| formula | symmetry | system | experiment | functional | result |
|---|---|---|---|---|---|
| hexagonal FeGe | P6/mmm | -3% biaxial strain in the (10-10) plane | unstrained FeGe (B20, P213): saturation moment per atom = 0.5 μB (bulk, field-saturated helimagnet) | LDA | magnetic moment per atom 0.67 μB/atom |
| Nb2HfC3 | Immm, No. 71 | - | - | r2SCAN+SOC | E_f -0.85 eV per atom |
| Y3Pd2Ga | P4/mmm, No. 123 | - | - | PBEsol+SOC | computed band gap 0.00 eV |
| Ca2ScTaO6 | R-3, No. 148 | - | - | HSE06+BSE | binding energy E_b of the lowest-energy direct exciton 0.641 eV; first bright exciton energy E_X 4.795 eV; BSE refractive index at 589 nm 2.140 |
| MgYPdAu | F-43m, No. 216 | - | - | LDA | lowest zone-center optical phonon frequency (negative if imaginary) 69.22 cm⁻¹ |
| In2AlBAs4 | Amm2, No. 38 | - | - | PBEsol | E_f -0.02 eV per atom |
| Tl2Ga2AlAs5 | R3m, No. 160 | - | - | r2SCAN+SOC | cell volume per atom 25.6 A^3/atom |
| ZrGeO4 | I41md, No. 109 | - | - | r2SCAN | E_f -2.65 eV per atom |